Computed values

Calculations on ordered ZnSe₀.₂₅S₀.₇₅ [R3m, rhombohedral] with r²SCAN yield an E_form of -0.94 eV per atom.

With r2SCAN+rVV10, we obtain for Sr₄SiAs₄ [P4̄3n, cubic] a K0 of 49 GPa.

With r²SCAN, we obtain for LaMgPd [P-62m] a magnetization M of 0.00 μB/atom.

Calculations on an As-for-Te substitution in SrTe₃O₈ [P4₂/m, tetragonal] with r2SCAN, against HSE06's band edges yield a donor level below the CBM of 2.48 eV, an acceptor energy level EA measured from the top of the valence band of 1.24 eV and an ionization energy of the deepest defect level, measured from the nearer band edge of 1.24 eV.